Task: estimate the DFT-r2SCAN result for MgTlRbF₄ (I4mm).
Answer: highest phonon frequency 517 cm-1, highest longitudinal phonon frequency at gamma 517 cm-1, mean phonon frequency 207 cm-1, Debye temperature of the mean phonon frequency 396 K, widest phonon gap 0 cm-1 and zero point energy 38.4 meV/atom

Q: What does r²SCAN+U and HSE06 give for V₃TiO₉ (Cc) (remark: signs depend on the cell's orientation)?
A: The piezoelectric strain coefficient (d11) is -3.9 pC/N, the piezoelectric strain coefficient (d12) is -1.1 pC/N, the piezoelectric strain coefficient (d13) is 1.7 pC/N, the piezoelectric strain coefficient (d15) is -3.6 pC/N, the piezoelectric strain coefficient (d24) is 0.9 pC/N and the piezoelectric strain coefficient (d26) is 2.8 pC/N.